First-principles data

B3LYP-D4/C-PCM predicts that Si–O bond cleavage in SiF$_3$-OZr(OH)$_3$ (zirconium silicate cluster model) by HF in aqueous solution (3 added explicit waters, c(etchant) = 1 mol/L, along the associative path) (remark: this method missed its lab check; the metal has fewer neighbors than in many solids, so may react far more easily than its film; the metal may hold too few waters; forms with a further bridge, which can be much lower, were left out) has a ΔG(lower → upper point) at T = 25 °C using the barrier-determining pair from ωB97M-V of 41.7 kJ/mol.

B3LYP-D4/C-PCM predicts that Hf–O bond cleavage in Hf(OH)$_3$-OHf(OH)$_3$ (a cluster model of HfO$_2$) by F⁻ in aqueous solution (extra explicit waters: 6, etchant: 1 M, path: new group binds to the metal first) (remark: this method missed its lab check; the metal has fewer neighbors than in many solids, so may react far more easily than its film; the metal may hold too few waters; ωB97M-V's barriers on metals are below measured ones; forms with a further bridge, which can be much lower, were left out) has a ΔG(lower → upper point) at T = 25 °C using the barrier-determining pair from ωB97M-V of 58.5 kJ/mol.

B3LYP-D4/C-PCM gives the aqueous reaction ZrF$_3$-OSi(OH)$_3$ + H$_3$PO$_4$ (Zr–O cleavage, Zr silicate cluster model) (extra explicit waters: 3, etchant: 1 M, path: new group binds to the metal first) (remark: this method missed its lab check; the metal has fewer neighbors than in many solids, so may react far more easily than its film; the metal may hold too few waters; ωB97M-V's barriers on metals are below measured ones; forms with a further bridge, which can be much lower, were left out) a ΔG(lower → upper point) at T = 25 °C using the barrier-determining pair from ωB97M-V of 40.0 kJ/mol.

B3LYP-D4/C-PCM predicts that the Si-O bond-breaking step in wet etching of low-k OSG (modeled by the Si(CH$_3$)F$_2$-OSiH$_3$ cluster) by HF plus H$_3$O⁺ in water (1 M pre-complexed etchant, +3 explicit H2O, associative route) (remark: this method missed its lab check) has a ΔG(lower → upper point) at T = 25 °C using the barrier-determining pair from ωB97M-V of 69.9 kJ/mol.

B3LYP-D4/C-PCM gives the reaction of Si(OH)$_3$-OPO(OH)$_2$ (cluster model of phosphosilicate glass) with water, assisted by NH$_3$, that cleaves the Si-O bond in aqueous solution (3 added explicit waters, c(etchant) = 1 mol/L, along the associative path) (remark: this method missed its lab check) a ΔG(lower → upper point) at T = 25 °C using the barrier-determining pair from ωB97M-V of 65.2 kJ/mol.

B3LYP-D4/C-PCM gives Si–O scission by H$_2$F$_3$⁻(aq) in Si(OH)$_3$-OPO(OH)$_2$ (PSG cluster model) (3 added explicit waters, c(etchant) = 1 mol/L, along the associative path) (remark: this method missed its lab check) a ΔG(lower → upper point) at T = 25 °C using the barrier-determining pair from ωB97M-V of 49.7 kJ/mol.

B3LYP-D4/C-PCM predicts that acid-mediated hydrolysis of the silicon–bromine bond by aqueous H$_3$O⁺ on a halogen-etched silicon surface modeled as a Si(SiH$_3$)$_3$–Br cluster (microsolvated with 1 extra H2O, 1 mol·L⁻¹ etchant, associative (via adduct)) (remark: this method missed its lab check; rough, as its top isn't a saddle; with so few waters the barrier may be far off) has a ΔG(lower → upper point) at T = 25 °C using the barrier-determining pair from ωB97M-V of 120.7 kJ/mol.

B3LYP-D4/C-PCM gives cleavage of the indium-nitrogen (In-N) bond of the InN model cluster InCl$_2$(H$_2$O)-NHIn(OH)$_2$(H$_2$O) by H$_2$O$_2$ in water, the O-O bond of H$_2$O$_2$ remaining whole (extra explicit waters: 3, etchant: 1 M, path: new group binds to the metal first) (remark: this method missed its lab check; the metal has fewer neighbors than in many solids, so may react far more easily than its film; the metal may hold too few waters; ωB97M-V's barriers on metals are below measured ones; forms with a further bridge, which can be much lower, were left out) a ΔG(lower → upper point) at T = 25 °C using the barrier-determining pair from ωB97M-V of 62.3 kJ/mol.